slab of Si(100)-(2×1) with each dimer atom capped by one H and 6.8 caps per nm² subsequently exchanged for Br, recoil ejection of SiBr from the surface, single 16.44 eV recoil event, entire SiBr fragment knocked perpendicularly away from the surface, initially held by 3 Si–Si bonds with its Si atom 2.10 Å lower than the highest atom, lateral cell area 1.18 nm², 0 K | r²SCAN molecular dynamics | normal component of the SiBr kinetic energy after 9.62 fs 15.48 eV | normal component of the SiBr kinetic energy after 19.75 fs 13.36 eV | normal component of the SiBr kinetic energy after 30.22 fs 11.11 eV | normal component of the SiBr kinetic energy after 43.05 fs 9.71 eV | normal component of the SiBr kinetic energy after 54.62 fs 8.86 eV | normal component of the SiBr kinetic energy after 66.84 fs 8.04 eV